DFT results

crystal; space group; system; theory; remark; result
AgCu3; C2/m; +2.4% biaxial strain parallel to (001), zero out-of-plane strain; r²SCAN; -; "density of states within about 0.2 eV of the Fermi energy 0.296 states/eV per atom; average electron speed at the Fermi level 10.44 10⁵ m/s; strain energy 12.61 meV atom⁻¹; average in-plane normal stress (+ tensile, − compressive) 6.392 GPa"
Co4CuAl3; P4mm; -; PBEsol; -; "density of states within about 0.2 eV of the Fermi energy 0.764 states/eV per atom; spin polarisation in the vicinity of the Fermi level -51.02 %; maximum local spin moment 1.816 μB"
Pt2CoAl2; I4/mmm; -; r2SCAN+rVV10; -; "density of states within about 0.2 eV of the Fermi energy 0.418 states/eV per atom; spin polarisation in the vicinity of the Fermi level -36.94 %; maximum local spin moment 1.955 μB"
NbWAu8; P4/m; -; TM; -; density of states within about 0.2 eV of the Fermi energy 0.995 states/eV per atom
Fe7Ni; Pmmm; -1.5% equibiaxial strain in (001); optPBE-vdW; -; "density of states within about 0.2 eV of the Fermi energy 1.096 states/eV per atom; spin polarisation in the vicinity of the Fermi level -20.23 %; maximum local spin moment 2.617 μB"
Hg2CdTe3; I4/mmm; -; r2SCAN+SOC; -; density of states within about 0.2 eV of the Fermi energy 0.473 states/eV per atom
Hf2TaMn3; R-3m; -; vdW-DF-C09; -; "density of states within about 0.2 eV of the Fermi energy 0.863 states/eV per atom; spin polarisation in the vicinity of the Fermi level 30.46 %; maximum local spin moment 1.096 μB"
Co2NbGe2; P4/mbm; -; LDA; doubtful; density of states within about 0.2 eV of the Fermi energy 0.804 states/eV per atom
Zr3GaN; Cmcm; +2% uniaxial strain along [001]; PBEsol; -; "density of states within about 0.2 eV of the Fermi energy 0.604 states/eV per atom; strain energy 4.637 meV atom⁻¹; uniaxial stress (tension positive) 4.426 GPa"
ZrCo2Zn; Fm-3m; -; OFR2; -; "density of states within about 0.2 eV of the Fermi energy 0.297 states/eV per atom; average electron speed at the Fermi level 3.348 10⁵ m/s"
CoNiSn; P-62m; -; HSE06; -; density of states within about 0.2 eV of the Fermi energy 0.392 states/eV per atom
Mg3LaSc2; P4/mmm; -; PBEsol; -; "density of states within about 0.2 eV of the Fermi energy 1.049 states/eV per atom; shear modulus (VRH average) 22.95 GPa; Hill Young's modulus EH 58.75 GPa; elastic constant C11 57.59 GPa; elastic constant C12 35.35 GPa; elastic constant C13 40.22 GPa"
Gd3S2F4; I4/mmm; [001] axis strained uniaxially by +1.5%; PBEsol; doubtful: the average over energy may be far from the value at the Fermi level itself, and can even change the other way; density of states within about 0.2 eV of the Fermi energy 2.544 states/eV per atom
In3BN3Sb; P3m1; -; HSE06; -; density of states within about 0.2 eV of the Fermi energy 0.111 states/eV per atom
TaAl8; I4/mmm; -; r²SCAN; -; density of states within about 0.2 eV of the Fermi energy 0.535 states/eV per atom
Ta3Nb7; C2/m; +0.5% biaxial strain in the (010) plane; PBEsol; -; "density of states within about 0.2 eV of the Fermi energy 1.412 states/eV per atom; strain energy 0.623 meV atom⁻¹; average in-plane normal stress (+ tensile, − compressive) 1.001 GPa"